First-principles data

| crystal | system | theory | remark | quadrupole coupling C_Q of ¹⁷O [MHz] | field-gradient asymmetry η |
|---|---|---|---|---|---|
| amorphous In-Zn mixed oxide with a molar In-to-Zn ratio of 1:1 | O atom (neighbours Zn at 1.90 Å (which has 4 O), Zn at 1.96 Å (3 O), In at 2.05 Å (6 O), Zn at 2.29 Å (4 O); 2.52 Å from the defect) at an O vacancy with one H 2.3 Å away (charge -1; as H on metal; the missing O was bonded to 1 In and 3 Zn; the metals nearest to the vacant site are In at 1.9 Å, Zn at 2.0 Å, Zn at 2.2 Å, Zn at 2.2 Å and In at 3.0 Å) | LAK on r2SCAN geometries | such values missed their lab check; a learned potential made the glass; it may ionize in a larger cell; metals trap two of the electrons, and in HSE06 such forms are almost never as stable as charge +1 | 1.77 | 0.54 |